According to DFT (PBEsol), CuZnSe2 in R3m, no. 160 (wavelength: 633, thickness: 10) has a CIELAB red–green component of 9, a b* value of -18, a C*_ab of 20, a flat-surface solar absorptance of 59 %, a T_vis (daylight, 10 nm thick film) of 89 % and a width of the photon-energy interval showing hyperbolic behaviour of 0.00 eV.

According to r2SCAN meta-GGA, Sr3LaFe2Mo2O12 in P-4, no. 81 (wavelength: 633, thickness: 10) has a CIELAB red–green component of -8, a b* value of -7, a C*_ab of 10, a flat-surface solar absorptance of 71 %, a T_vis (daylight, 10 nm thick film) of 93 % and a width of the photon-energy interval showing hyperbolic behaviour of 0.00 eV.

According to r2SCAN meta-GGA, Bi4In8Ga4O21 in Cm, no. 8 (wavelength: 633, thickness: 10) has a CIELAB red–green component of -16, a b* value of -10, a C*_ab of 19, a flat-surface solar absorptance of 55 %, a T_vis (daylight, 10 nm thick film) of 80 % and a width of the photon-energy interval showing hyperbolic behaviour of 0.65 eV.

According to r2SCAN meta-GGA, Cu11Zn4GeSe16 in R3m, no. 160 (wavelength: 555, thickness: 200) has a CIELAB red–green component of 23, a b* value of -6, a C*_ab of 24, a flat-surface solar absorptance of 54 %, a T_vis (daylight, 200 nm thick film) of 8 % and a width of the photon-energy interval showing hyperbolic behaviour of 0.00 eV.